Computed values

crystal; system; functional; remark; result
interstitial O atom in the vicinity of the a-SiO2/a-InGaZnO4 interface; 5.7 Å into the amorphous InGaZnO4 from interface 1, bonded to 1 In + 1 O + 1 Zn at charge +2, bonded to 2 Ga + 1 In + 1 Zn at charge -2; TASK; "one site in one model; a metastable level in HSE06; the defect moves or rebonds away from this site; the same calculation in HSE06 missed its lab check"; ε(0/-1) − E_VBM, a-InGaZnO4 1.10 eV
nitrogen on the oxygen site near the interface of a-Al2O3 on a-InGaZnO4; 0.6 Å into the amorphous InGaZnO4 from interface 2; HSE06; "one site in one model; a metastable level; the glass itself may hold the carrier; includes a wider rearrangement of the stack; an unsure charge correction; this method missed its lab check"; "ε(+3/+2) − E_VBM, a-InGaZnO4 1.63 eV; ε(+2/+1) − E_VBM, a-InGaZnO4 0.77 eV"